Al-adatom-stabilized clean AlN(0001)-(2×2) surface, reaction InCH3(g) → InCH3* (adsorption of a growth species), 1.00 nm² slab cell by RPBE//r2SCAN+rVV10 (remark: not checked against measurements) -> energy of the adsorbed system relative to the separated surface and adsorbate -1.75 eV
the gas-phase reaction Zr(MeCp)2Me(OMe) + NH3 → Zr(MeCp)Me(NH2)(OMe) + MeCpH by transition-state theory on CCSD(T)//PBE0-D3(BJ) (remark: not checked against measurements; the barrier from the reactants' complex may be much higher) -> base-10 logarithm of the per-molecule reaction rate in s⁻¹ at 200 °C and p(co-reactant) = 100 Pa -14.0, base-10 logarithm of the per-molecule reaction rate in s⁻¹ at 300 °C and p(co-reactant) = 100 Pa -11.2, base-10 logarithm of the per-molecule reaction rate in s⁻¹ at 400 °C and p(co-reactant) = 100 Pa -9.2
low-density non-crystalline InGaZnO$_{4}$ (mass density 4.75 g/cm³), O atom (bonded to 3 In and 1 Ga; to 2 In and 1 Ga without the defect; 2.70 Å from the defect) at interstitial H (charge -1; as H on metal; nearest metals Zn at 1.7 Å, In at 1.9 Å, In at 3.4 Å, Zn at 3.5 Å and Ga at 3.5 Å) by r²SCAN (remark: not checked against measurements; a learned potential made the glass; usually not the lowest form at this charge; includes a lasting rearrangement of the glass; without the cell's charged background, about 0.2 eV higher per unit of positive charge; with the core hole its sign may differ) -> initial-state O 1s core-level binding energy shift relative to the O average in the defect-free film -0.34 eV, initial-state oxygen 1s core-electron binding energy minus that of the same atom without the defect -0.43 eV
clean (0001) surface of cobalt, reaction Ru(EtCp)2 → C14H17Ru* + H* (by C-H scission; Ru(EtCp)2 = bis(ethylcyclopentadienyl)ruthenium) at a full inhibitor layer of (dimethylamino)trimethylsilane (bound by SiMe3(NMe2) → SiC5H14N* + ½ H2; 2.0 per nm²), lateral cell area: 1.47 nm² by rev-vdW-DF2//r2SCAN+rVV10 (remark: not checked against measurements; the inhibitors move aside, over an unknown barrier) -> energy of the transition state with respect to the separated reactants 0.27 eV, E$_{a}$ from the adsorbed state 1.06 eV, transition-state destabilization by the inhibitor (positive if raised), inhibited minus uninhibited surface at their respective best sites 0.65 eV, ΔE$_{rxn}$ (separated reactants → adsorbed products) -0.13 eV